DFT results

Crystal & Case & Theory & Remark & s-orbital spin population in the atom's PAW sphere [electrons] & p-projected spin density integrated over the atomic PAW sphere [electrons] & d component of the site-projected spin magnetisation (PAW sphere) [electrons] \\
\hline
amorphous-phase InGaZnO4 & Ga atom (neighbours O at 1.86, 1.88 and 1.89 Å; H at 1.56 Å; nearest metal Ga at 3.05 Å; 1.56 Å from the defect) at an O vacancy holding two H (charge +1; as one H on metal and a hydroxyl; the missing O was bonded to 1 In and 2 Ga; nearest metals Ga at 2.0 Å, Ga at 2.2 Å, In at 2.3 Å, Zn at 2.9 Å and Zn at 3.0 Å) & DFT (r2SCAN) & a learned potential made the glass; it may ionize in a larger cell; this form is never the stable one in HSE06 & 0.008 & 0.010 & 0.001 \\